DFT results

compound	symmetry	system	functional	remark	surface energy per unit area [J/m2]
Ni2Pd(011) slab	Immm, no. 71	-	r²SCAN	-	2.02
MgIn2S4	Fd-3m	(210) surface	r²SCAN	-	0.58
Gd2Cu2As3O(012) slab	P21/m, no. 11	-	r²SCAN	-	1.03
1T-MoS2(10-12) slab	P-3m1, no. 164	-	r²SCAN+rVV10	perhaps lowered by a distortion	0.31
SrNi2Sb2(103) slab	I4/mmm, no. 139	NM calculation	r²SCAN	-	0.55
K2CuBr3	Pnma	(013) surface	r²SCAN	-	0.14
Rb2CuTaTe4(013) slab	Fddd, no. 70	-	r²SCAN	-	0.15
BaY2O2	I4/mmm	(107) surface	r²SCAN+rVV10	-	0.81
Ti3TlN(130) slab	Cmcm, no. 63	-	r²SCAN	-	1.70
orthorhombic inverse perovskite Ca3SiO(001) slab	Pnma, no. 62	-	r²SCAN	-	0.84
LaAg2Sb2(101) slab	P4/nmm, no. 129	-	r²SCAN+rVV10	-	0.59
ZnAlPS(11-20) slab	R3m, no. 160	-	r²SCAN+rVV10	-	0.92